First-principles data

compound; case; method; remark; result
methyl-terminated amorphous SiO2 with residual OH (2.8 Si-CH3 and 1.4 OH per nm²), a model of SiOCH; "reaction [C4H7O2]* + Ru(EtCp)2 → EtCp* + [C4H7O2]Ru(EtCp) (Ru(EtCp)2 = bis(ethylcyclopentadienyl)ruthenium) at a full inhibitor layer of butanoic acid (bound by nPrCOOH + OH* → C4H7O2* + H2O; 0.7 per nm²), 1.45 nm² surface unit cell"; ωB97M-V//r2SCAN+rVV10; "not checked against measurements; a higher saddle may lie on the way; from a constrained structure, not a true saddle; one patch of a glass that a learned potential made; the slab may have a lower form"; "transition-state energy (relative to the separated reactants) 2.45 eV; activation barrier (from the adsorbed state) 3.24 eV"
β-Si3N4(0001) with 6.0 OH and 6.0 NH per nm²; reaction O-H* + HfCl4 → O-HfCl3* + HCl, 1.50 nm² cell; optB88-vdW//r2SCAN+rVV10; "r2SCAN+rVV10 missed its lab check on barriers; a lower path may exist; the slab has a lower form"; transition-state energy (relative to the separated reactants) 0.07 eV
clean (110) facet of W; "reaction MoO2Cl2 → MoO2Cl2* (between the inhibitors) at a full inhibitor layer of acetylacetone (enol) (bound by Hacac → C5H7O2* + ½ H2; 2.7 per nm²), 1.48 nm² surface unit cell"; rev-vdW-DF2//r2SCAN+rVV10; "not checked against measurements; the top may be a constrained point on the way into the layer"; "transition-state energy (relative to the separated reactants) -0.03 eV; activation barrier (from the adsorbed state) 0.49 eV"
clean (0001) facet of Ru; "reaction Hf(NMe2)4 → Hf(NMe2)3* + NMe2* (Hf(NMe2)4 = tetrakis(dimethylamido)hafnium) at a full inhibitor layer of butylphosphonic acid (bound by BuPO3H2 → PC4H10O3* + ½ H2; 5.7 per nm²), less one molecule per cell,, 1.57 nm² surface unit cell"; rev-vdW-DF2//r2SCAN+rVV10; "not checked against measurements; a surface atom is drawn up, over an unknown barrier; from a constrained structure, not a true saddle; the reference layer relaxed to a lower form"; "transition-state energy (relative to the separated reactants) 6.29 eV; activation barrier (from the adsorbed state) 6.84 eV; shift of the transition-state energy by the inhibitor (inhibited less uninhibited surface, each at its best site) 8.85 eV"
a-Al2O3 with a surface OH coverage of 7.2 per nm²; "reaction [C4H12NSi]* + Ru(tmm)(CO)3 → [C4H12NSi]Ru(tmm)(CO)2* + CO (Ru(tmm)(CO)3 = tricarbonyl(trimethylenemethane)ruthenium) at a full inhibitor layer of bis(dimethylamino)dimethylsilane (bound by SiMe2(NMe2)2 + H* → SiC4H12N* + C2H7N; 1.8 per nm²), 1.11 nm² surface unit cell"; HSE06-D3(BJ)//r2SCAN+rVV10; "not checked against measurements; an unconfirmed saddle; one patch of a glass that a learned potential made; the slab has a lower form"; "transition-state energy (relative to the separated reactants) 1.57 eV; activation barrier (from the adsorbed state) 2.14 eV"